DFT results

At the r2SCAN level, GaPt6Sr2Ge (No. 12) shows a Pt 5d PDOS per atom integrated over occupied states of 9.2, a normalized first moment of the occupied Pt 5d projected density of states about E_F of -2.99 eV, a Ga 4s PDOS per atom integrated over occupied states of 1.3, a normalized first moment of the occupied Ga 4s projected density of states about E_F of -7.17 eV, a Ga 4p PDOS per atom integrated over occupied states of 2.4 and a normalized first moment of the occupied Ga 4p projected density of states about E_F of -3.37 eV.

According to r2SCAN, Y4LaSe5 (No. 12) has a La 5d PDOS per atom integrated over occupied states of 2.3, a La 4f PDOS per atom integrated over occupied states of 0.2, a normalized first moment of the occupied La 4f projected density of states about E_F of -2.16 eV, an Y 4d PDOS per atom integrated over occupied states of 2.1, a Se 4p PDOS per atom integrated over occupied states of 4.6 and a normalized first moment of the occupied Se 4p projected density of states about E_F of -5.11 eV.

At the r2SCAN level, SiO2 (Cc) shows a Si 3p PDOS per atom integrated over occupied states of 0.9, an occupied Si 3p band centre relative to the VBM of -4.59 eV, an O 2p PDOS per atom integrated over occupied states of 5.2 and an occupied O 2p band centre relative to the VBM of -2.70 eV.

According to r²SCAN+U, V3WP6O24 (No. 1) has an O 2p PDOS per atom integrated over occupied states of 5.0 and an occupied O 2p band centre relative to the VBM of -4.09 eV.